DFT results

Task: estimate the a learned potential, on a structure that it relaxed and DFT didn't result for MnHf3N4 (space group Pm-3m) (partner: MgO(001)).
Answer: MLIP work of adhesion to MgO(001) (MLIP-relaxed structure, no DFT relaxation) 2.12 J/m^2